Calculated properties

With scalar-relativistic r2SCAN, we obtain for an isolated Ti⁰–Pb⁰ atom pair (lowest electronic state found, interaction energy divided by the bare nuclear Coulomb repulsion) (remark: not checked against measurements) a ratio of the interatomic potential to the unscreened nuclear Coulomb repulsion at 0.3 Å of 0.117, a ratio of the interatomic potential to the unscreened nuclear Coulomb repulsion at 0.35 Å of 0.0912, a ratio of the interatomic potential to the unscreened nuclear Coulomb repulsion at 0.4 Å of 0.0714, a ratio of the interatomic potential to the unscreened nuclear Coulomb repulsion at 0.45 Å of 0.0568, a ratio of the interatomic potential to the unscreened nuclear Coulomb repulsion at 0.5 Å of 0.0460 and a ratio of the interatomic potential to the unscreened nuclear Coulomb repulsion at 0.6 Å of 0.0309.
Calculations on phosphorus in an interstitial position in ordered Hf0.5Zr0.5O2 (P21) (atomically ordered alloy, each species in equilibrium with its pure elemental phase) with HSE (remark: a lower state may be missing; an unsure finite-size correction; not checked against measurements) yield a formation energy in the +5 charge state with the Fermi level at the valence band maximum of -10.07 eV.
With ωB97M-V/SMD//B3LYP-D4, we obtain for Si-O bond breaking by NH2O⁻(aq) in SiO2 modeled as a SiF3-OSiH3 cluster (extra explicit waters: 3, etchant: 1 M, mechanism: associative) (remark: this method missed its lab check; no saddle was found, so a constrained structure stands in for it; in ωB97M-V/SMD it lies below a neighboring minimum, so is no barrier from that side) a ΔG at 25 °C from the separated reactants to the first transition state (Si–N bond formation with hydrogen transfer) of 32.0 kJ mol⁻¹.
Calculations on the Σ25 (430)[001] symmetric tilt grain boundary in CsCl-type RuAl with PBEsol + Landauer transport (remark: the same calculation in r2SCAN missed its lab check on pure metals' clean boundaries; may depend on the cell's size; its magnetic state is unsure) yield a specific resistance (resistance × area) of 0.807 fΩ m², an average reflection probability R of 52.3 % and a conductance per area from the Landauer formula of 0.6483 ×10¹⁵ S/m².
With optB88-vdW//r2SCAN+rVV10, we obtain for the reaction Si3H8 → SiH2(SiH3)* + SiH3* (opening one of the surface's Si-O bonds) on dried amorphous SiO2 surface exposing strained Si sites (free OH density 1.4 nm⁻²) (simulation cell cross-section 1.45 nm²) (remark: r2SCAN+rVV10 missed its lab check on barriers; one patch of a glass that a learned potential made; the slab has a lower form) an ETS − EIS, with the adsorbed state as initial state (IS) of 1.18 eV and an ETS − E(separated reactants) of 0.40 eV.
With LDA, we obtain for the rutile polymorph of TiO2 ((111) epi film, 25% of full strain to RuO2, SG C2/m, ideal rutile axes a ≤ b, single domain, 0 K, const. strain) (remark: the same calculation in r2SCAN+rVV10 missed its lab check; undoped rutile TiO2 comes out much too soft) a directionally averaged static relative permittivity εr of 253, a static dielectric constant εs normal to the film plane of 297, a zero-frequency relative permittivity along a of 208, a zero-frequency dielectric constant for E ∥ b of 208 and a static dielectric tensor component εcc of 341.
Calculations on the second transition state in the aqueous cleavage of the Si-N bond of Si(OH)2-NH in the ring Si(OH)2NH(SiH2NH)3 (a cluster model of silicon nitride) by water (helped by H3PO4) (3 further explicit waters, etchant at 1 mol/L, associative path; at this point: H transfer) with B3LYP-D4/C-PCM yield a Si(central)–N(leaving) bond length of 2.020 Å and an unsigned wavenumber of the imaginary mode of 472 1/cm.
Calculations on the reaction N-H* + RuO4 → N-RuO3(OH)* on TiN(111), with a full layer of NH in the places of the next N (0.93 nm² cell, gas at 10 Pa) with transition-state theory on optB88-vdW//r2SCAN+rVV10 (remark: r2SCAN+rVV10 missed its lab check on sticking probabilities; a structure isn't fully relaxed; includes a rearrangement of the surface; other bonds change too; the product can fall back, so it assumes a further step that takes 1 s) yield a log10 of the site-normalized net reaction rate in s⁻¹ at 150 °C, with competing channels neglected of 2.6, a log10 of the site-normalized net reaction rate in s⁻¹ at 250 °C, with competing channels neglected of 2.0, a log10 of the site-normalized net reaction rate in s⁻¹ at 350 °C, with competing channels neglected of 1.6 and a log10 of the site-normalized net reaction rate in s⁻¹ at 450 °C, with competing channels neglected of 1.3.
With HSE06-D3(BJ)//r2SCAN+rVV10, we obtain for the reaction P (adatom) + As (top layer) → P (top layer) + As (adatom) (incorporation of an adatom) on clean Si(001)-(2×1) surface with As as the topmost atomic layer (periodic surface cell, 2.36 nm²) (remark: not checked against measurements) a reaction energy for incorporation (negative = exothermic) of -0.24 eV.
Calculations on the aqueous-phase reaction of HF2⁻ with SiHF2-SiH3 (Si cluster model) that breaks the Si-Si bond (extra explicit waters: 3, etchant: 1 M, mechanism: associative) with ωB97M-V/C-PCM//B3LYP-D4 (remark: this method missed its lab check) yield an effective activation Gibbs energy at 25 °C (maximum rise above the lowest preceding minimum, reactants included) of 66.0 kJ mol⁻¹ and a log10 of the Eyring rate constant per bond (s⁻¹) at 25 °C and 1 M etchant of 1.2.
With DD-RSH-CAM, we obtain for interstitial Li in ZrO2 (Pca21) (remark: the carriers may be the host's own; a lower state may be missing; a further charge may be stable; this method missed its lab check) a maximum stable charge state, q_max of 1 e and a lowest stable charge state q of 0.00 e.
With rev-vdW-DF2, we obtain for the reaction MoO2Cl2* + H* → MoO2Cl* + HCl* on Mo(321) (remark: this method missed its lab check; probably too high; only an estimate, as no saddle converged) an activation energy relative to the separately adsorbed reactants of 2.62 eV.
Calculations on substitutional carbon next to substitutional antimony in Si (silicon) (charge 0, spin 1/2, about C3v symmetry, nucleus: Si with 4 Si at 2.35 to 2.37 Å, 5.63 Å from the atom with the most spin, mean of 3 alike) with HSE (remark: the isotropic part lacks core polarization) yield a ²⁹Si a_iso of -20.4 MHz and an A_dip(²⁹Si) (A∥ = A_iso + 2A_dip) of -0.86 MHz.
With HSE, we obtain for substitutional phosphorus on the nitrogen site in AlN (aluminum nitride) (charge +1, spin 1/2, about C3v symmetry, nucleus: P with 4 Al at 2.22 to 2.42 Å, part of the defect and with the most spin) (remark: the isotropic part lacks core polarization) an eigenvalue of A(³¹P) closest to zero of -167 MHz, a median-magnitude eigenvalue of A(³¹P) of -167 MHz and a largest-magnitude principal value of the ³¹P hyperfine tensor of 458 MHz.
With LAK on r2SCAN geometries, we obtain for an In atom (neighbours O at 2.11, 2.14, 2.16, 2.20 and 2.27 Å; nearest metal In at 3.22 Å; 4.95 Å from the defect) at an O vacancy (charge +1; the missing O was bonded to 1 In, 1 Ga and 2 Zn; nearest metals Ga at 1.9 Å, Zn at 2.2 Å, Zn at 2.3 Å, In at 2.4 Å and Zn at 3.3 Å) in a-InGaZnO4 (remark: a learned potential made the glass; it may ionize in a larger cell; this form is never the stable one in HSE06) a l = 0 component of the spin population in the atom's PAW augmentation sphere of 0.006 electrons, a p-projected spin density integrated over the atomic PAW sphere of 0.002 electrons and a local d spin magnetization in the PAW sphere of 0.000 electrons.
Calculations on N_O in amorphous In-Ga-Zn-O (In:Ga:Zn = 2:2:1) (EF = EC, with ½N2 and ½O2 as reference states) with HISS (remark: a learned potential made the glass; not checked against measurements, and a related check on crystals missed; a single hole may be bound too weakly) yield a standard deviation of the site-dependent formation energy for the charge state q = 0 of 0.22 eV.
With HSE06 on r2SCAN geometries, we obtain for an O atom (neighbours Ga at 1.84 Å (which has 3 O), Ga at 1.88 Å (4 O), Zn at 2.02 Å (4 O); 3.26 Å from the defect) at an O vacancy holding one H (charge 0; as H on metal; the missing O was bonded to 2 Ga and 1 Zn; nearest metals Zn at 1.4 Å, Ga at 1.9 Å, Ga at 2.3 Å, Zn at 3.1 Å and Zn at 3.7 Å) in amorphous phase of In-Ga-Zn-O with 1:3:2 cation stoichiometry (remark: a learned potential made the glass; this form is never the stable one in HSE06) a l = 0 component of the spin population in the atom's PAW augmentation sphere of 0.004 electrons and a p-projected spin density integrated over the atomic PAW sphere of 0.051 electrons.
With r²SCAN, we obtain for an O atom (bonded to 3 Ga; 2.45 Å from the defect) at an O vacancy (charge 0; the missing O was bonded to 4 Ga; nearest metals Ga at 1.5 Å, Ga at 1.8 Å, Ga at 2.3 Å, Ga at 2.3 Å and Ga at 3.4 Å) in a-Ga2O3 (remark: such values missed their lab check; a learned potential made the glass) an electric quadrupole coupling constant C_Q of the O-17 nucleus of 4.36 MHz and a ηQ of 0.58.
Calculations on isolated Ru atom on free-standing monolayer 1H-MoS2 stretched biaxially by 4%, with two closest-spaced S vacancies on opposite faces (as-landed position, N_sheet = 79 with PBC) with HSE06+rVV10 on r2SCAN+rVV10 geometries yield a highest occupied molecular orbital (HOMO) energy with respect to the vacuum on the atom's side of the sheet of -6.08 eV and a LUMO level, with the atom-side vacuum level as zero of -5.13 eV.
With r2SCAN+rVV10, we obtain for polar Pca2₁ HfO2 with cation-site fractions of 12.5% Sc and 12.5% Nb (fully relaxed, single Hf24Sc4Nb4O64 SQS) a volume per cation site of 32.74 Å3 and a mean polar displacement of the anions from their fluorite sites of 0.286 Å.
With ωB97X-D3(BJ), we obtain for gaseous RuF(CO)2 (name: dicarbonylfluororuthenium) a distance between the ruthenium and fluorine atoms of 1.913 Å, a shortest center-to-ligand Ru-C distance of 1.822 Å, a longest Ru(center)–C(ligand) distance of 1.856 Å, a ∠C–Ru–C of 84 deg, a smallest angle between Ru–C and Ru–F bonds at the same Ru atom of 121 deg and a maximum C–Ru–F valence angle of 155 deg.
Calculations on Rh(MeCp) adsorbed on Rh(211) with rev-vdW-DF2 (remark: this method missed its lab check) yield a formation energy relative to Rh(s), CH4(g) and H2(g) of 4.17 eV.
Calculations on the aqueous cleavage of the Ga-O bond of Ga(OH)2(H2O)-OGa(OH)2(H2O) (a cluster model of Ga2O3) by OH⁻ (3 further explicit waters, etchant at 1 mol/L, hydrolysis) with r2SCAN-D4/SMD//B3LYP-D4 (remark: this method missed its lab check; the change with temperature is unreliable; the metal has fewer neighbors than in many solids, so may react far more easily than its film; the metal may hold too few waters; ωB97M-V's barriers on metals are below measured ones; forms with a further bridge, which can be much lower, were left out) yield a log10 of the Eyring rate constant per bond (s⁻¹) at 80 °C and 1 M etchant of 8.9.
Calculations on intact adsorbed (2,4-dimethylpentadienyl)(ethylcyclopentadienyl)ruthenium on W(110) (clean surface) (at a coverage of 0.88/nm²) with r2SCAN on r2SCAN+rVV10 geometries (remark: partly dissociated, with a bond stretched by over 18%) yield a work function of the adsorbate-covered surface of 3.14 eV.
With r2SCAN+rVV10, we obtain for HfO2, tetragonal, S.G. P42/nmc, 25% of cation sites occupied by Ce (fully relaxed, single Hf24Ce8O64 SQS) (remark: the tetragonal cell is distorted, and is tetragonal only on average) a volume per cation site of 35.01 Å3.
With ωB97M-V//ωB97X-D3(BJ), we obtain for the fragmentation of gaseous NbF2Cl⁺ to NbFCl⁺ and a neutral F atom (remark: not checked against measurements) a ΔE_diss(0 K) of 5.50 eV.
With ωB97X-D3(BJ), we obtain for the transition state of the gas-phase ligand exchange Ru(MeCp)2 + AlH3 → RuH(MeCp) + AlH2(MeCp) (singlet channel, step 1 out of 2) a r_Al–C (bond formed during the reaction) of 2.24 Å and a Mayer bond order (MBO) of the Al–C bond created during the reaction of 0.47.
Calculations on wz-AlN:Mg,Sn with 4.17% Mg and 4.17% Sn as percentages of all cation sites (zero stress, one Al44Mg2Sn2N48 special quasirandom structure (SQS), single-domain) with r²SCAN (remark: the same calculation in r2SCAN+rVV10 missed its lab check) yield a piezoelectric strain constant d33 of 5.4 pm/V, a piezoelectric strain constant d31 of -2.2 pm/V, a piezoelectric strain constant d15 of -2.8 pm/V and an effective piezoelectric coefficient d33,f of a clamped film along c of 4.10 pm/V.
With r²SCAN, we obtain for wurtzite GaN with Ca on 8.33% of the cation sites and Hf on 8.33% of the cation sites ((0001) film at 0% biaxial strain, one quasi-random Ga40Ca4Hf4N48 cell, single domain) (remark: the same calculation in r2SCAN+rVV10 missed its lab check) a d33,f (clamped film, out-of-plane) of 3.56 pm/V.
With r2SCAN on r2SCAN+rVV10 geometries, we obtain for a surface O atom (bonded to 3 Al, and to Mo of the adsorbate; 0.1 Å below the adsorbate-free surface's top heavy atom) beside the adsorbed product of the step MoF6 → MoF5* + F* on bare (0001) surface of α-Al2O3 (at a coverage of 0.73/nm²) (remark: the product may have lower forms; less sure, as electrons probably drifted into a level that the hole pulls down) a QTAIM charge of O in the presence of the core hole, including the hole's charge of -0.92 e.
Calculations on gaseous Fe(tmeda)(hfac)2 (from the crystal with space group P21/c, 4 formula units per primitive cell) with rev-vdW-DF2 yield a dipole moment of 7.99 D, a d_avg(Fe–O) of 2.013 Å and a d_avg(Fe–N) of 2.267 Å.
With rev-vdW-DF2, we obtain for an ordered monolayer of the phosphonic acid C12H27O3P (R-PO(OH)2 → RPO3H* + ½ H2, R = dodecyl) on bare Au(111) (3.43 molecules per nm², 1 per cell) (remark: this kind of calculation missed its lab check; without the herringbone reconstruction) a film thickness from the topmost atom of the uncoated substrate to the topmost atom of the monolayer, ignoring hydrogen of 12.4 Å.